Simulation summary

1. Rb2SnO2S (Cmcm): r²SCAN+rVV10 rigidity modulus 22 GPa, Young's modulus (Y) 54 GPa
2. Cr4AlB4 (Immm): DFT (r2SCAN) rigidity modulus 215 GPa, Young's modulus (Y) 498 GPa